DFT results

Within scalar-relativistic r²SCAN, the isolated neutral La–Os diatomic system (lowest electronic state found, the interaction energy over the bare nuclei's repulsion) (remark: not checked against measurements) is found to have a screening function (0.4 Å apart) of 0.0574, a screening function (0.45 Å apart) of 0.0449, a screening function (0.5 Å apart) of 0.0359, a screening function (0.6 Å apart) of 0.0237, a screening function (0.7 Å apart) of 0.0158 and a screening function (0.8 Å apart) of 0.0107.
Within scalar-relativistic r²SCAN, the isolated neutral N–Mo diatomic system (lowest electronic state found, the interaction energy over the bare nuclei's repulsion) (remark: not checked against measurements) is found to have a screening function (0.45 Å apart) of 0.0876, a screening function (0.5 Å apart) of 0.0723, a screening function (0.6 Å apart) of 0.0495, a screening function (0.7 Å apart) of 0.0330, a screening function (0.8 Å apart) of 0.0210 and a screening function (0.9 Å apart) of 0.0129.
Within scalar-relativistic r²SCAN, the isolated neutral In–Hf diatomic system (lowest electronic state found, the interaction energy over the bare nuclei's repulsion) (remark: not checked against measurements; lacks spin-orbit coupling, which matters here) is found to have a screening function (1.8 Å apart) of 0.000347, a screening function (2 Å apart) of 0.000147, a screening function (2.2 Å apart) of 3.42e-05, a screening function (2.4 Å apart) of -2.99e-05 and a screening function (2.6 Å apart) of -6.7e-05.
Within scalar-relativistic r²SCAN, an isolated pair of neutral Na and In atoms (lowest electronic state found, the interaction energy over the bare nuclei's repulsion) (remark: not checked against measurements) is found to have a screening function (0.5 Å apart) of 0.0677, a screening function (0.6 Å apart) of 0.0461, a screening function (0.7 Å apart) of 0.0327, a screening function (0.8 Å apart) of 0.0240, a screening function (0.9 Å apart) of 0.0176 and a screening function (1 Å apart) of 0.0125.